Calculated properties

When Ni₂Ti₃O₈ (space group C2/m, monoclinic) is calculated with r2SCAN meta-GGA, the net magnetic moment μ is 0.31 μB/atom.